Computed values

Formula; Theory; net change in energy since the start [eV]
HfO2: polar orthorhombic HfO2 with 1 O, 1 Zr and 1 H added, and 1 Hf removed, in charge state −2, structure c8bafc; PBEsol; 0.28
InP: the InP(110) surface with 2 O and 4 H added, and 1 P removed, structure 43e5e0; PBEsol; -2.25
Ru: the Ru(0001) surface with 2 C and 2 O added, structure d13577; r²SCAN; -0.63
Si: silicon with 1 C, 2 O and 1 H added, and 1 Si removed, structure db766e; PBEsol; 0.83
SiC: 4H-SiC with 4 C added and 1 Si removed, in charge state −2, structure fe3915; PBEsol; 0.53
SiO2: α-quartz with 1 Al and 1 H added, and 2 O and 1 Si removed, in charge state +2, structure 5cc3d0; PBEsol; -1.00
C: diamond with 1 C and 3 H added, in charge state +1, structure d39f00; r²SCAN; -1.33
ZrO2: monoclinic ZrO2 with 2 Al and 1 O added, and 2 Zr removed, in charge state −1, structure b21fac; r²SCAN; -0.60
In2O3: In2O3 with 2 Ga, 1 O and 1 Si added, and 3 In removed, in charge state −1, structure f582bc; PBEsol; -0.37
GaN: the GaN(10−10) surface with 1 Ga and 4 H added, structure efb7a9; PBEsol; -0.18
MoTe2: monolayer MoTe2 with 3 Mo added, structure 140e9d; PBEsol; -1.43
Al2O3: the α-Al2O3(0001) surface with 1 F, 1 O and 1 H added, structure a837eb; PBEsol; -1.32
BN: monolayer hexagonal BN with 1 C, 1 N and 1 H added, structure 2cfa7b; PBEsol; -0.65
MgO: MgO with 1 C, 1 O and 3 H added, and 1 Mg removed, in charge state +1, structure 85aaf4; PBEsol; -0.35
Ge: the Ge(001) surface with 3 O and 1 P added, structure c1b79d; PBEsol; -4.34
MoSe2: monolayer MoSe2 with 3 O and 1 H added, and 1 Se removed, structure adb2e0; PBEsol; -0.05
TiN: the TiN(001) surface with 1 O and 2 H added, and 1 Ti removed, structure 1d5160; PBEsol; -0.03
MoS2: monolayer MoS2 with 3 H added and 1 S removed, structure 1688d9; PBEsol; 0.00
AlN: AlN with 1 C added, and 1 Al and 2 N removed, in charge state +1, structure bebcb9; PBEsol; -1.30